{"formula": "trigonal Pb3Te2Se", "sg": "P-3m1", "xc": "r2SCAN+rVV10", "net magnetization [Bohr magnetons per atom]": 0.00}
{"formula": "monoclinic BaSeF", "sg": "P2_1/c", "xc": "HSE06", "calculated E_g^dir [eV]": 2.62}
{"formula": "tetragonal SrCu2O2", "sg": "I4_1/amd", "xc": "r2SCAN", "crystal density [g/cm³]": 5.62, "cohesive energy E_c [eV per atom]": 4.58, "observed": "density = 5.54 g/cm³ (single crystal, X-ray density, X-ray diffraction)"}
{"formula": "monoclinic NbReSe4", "sg": "Cm", "xc": "r2SCAN+rVV10", "net magnetization [Bohr magnetons per atom]": 0.00}
{"formula": "beta-SO3", "xc": "r2SCAN", "calculated band gap [eV]": 6.22}
{"formula": "triclinic AlB3O6", "sg": "P-1", "xc": "r2SCAN+rVV10", "net magnetization [Bohr magnetons per atom]": 0.00}
{"formula": "tetragonal MnOs", "sg": "I4_1/amd", "xc": "r2SCAN", "formation energy [eV per atom]": -0.04}
{"formula": "PbSnAs2", "sg": "P3m1", "xc": "r2SCAN", "formation energy [eV per atom]": 0.00}
{"formula": "hexagonal IrBe2", "sg": "P-62m", "xc": "PBE", "net magnetization [Bohr magnetons per atom]": 0.00}
{"formula": "NaNiF6", "sg": "R-3", "xc": "r2SCAN+U", "formation energy [eV per atom]": -1.68}
{"formula": "tetragonal ordered LiMg0.5Cd0.5Bi", "sg": "P-4m2", "xc": "HSE06", "calculated band gap [eV]": 0.35}
{"formula": "cubic Ba2NiIrO6", "sg": "Fm-3m", "xc": "r2SCAN", "crystal density [g/cm³]": 7.96, "ΔE vs. competing phases [meV per atom]": 13, "cohesive energy E_c [eV per atom]": 5.21}
{"formula": "tetragonal HeMnF3", "sg": "I4/mcm", "xc": "r2SCAN+U", "largest atom-resolved magnetic moment [Bohr magnetons]": 3.32, "spontaneous magnetization [T]": 0.80, "magnitude of the spin polarisation P at the Fermi energy [%]": 100, "magnetic energy difference ΔE = E_other − E_FM (lowest-energy other order) [meV per magnetic atom]": 13.4}
{"formula": "hexagonal RuIr", "sg": "P-6m2", "xc": "r2SCAN", "shear elastic modulus [GPa]": 176, "elastic modulus [GPa]": 455}
{"formula": "monoclinic LaGdAsTe", "sg": "P2_1/m", "xc": "PBE", "net magnetization [Bohr magnetons per atom]": 0.00}
{"formula": "tetragonal Mn3Al5", "sg": "I4/mmm", "xc": "r2SCAN", "atomic volume [A^3/atom]": 14.1}